Calculated properties

Task: estimate the DFT (PBEsol) result for rhombohedral AlBN₂ (R3m, No. 160) (under biaxial strain of -1% in the (0001) plane).
Answer: (0001) out-of-plane strain 0.298 %

Task: estimate the rev-vdW-DF2 result for WSnSe4 (P-6m2) (+2.4% biaxial strain in the (0001) plane).
Answer: (0001) out-of-plane strain -2.595 %